{"formula": "MoVNa2O6", "sg": "P1, No. 1", "xc": "r2SCAN+U", "volume [A^3/atom]": 11.1}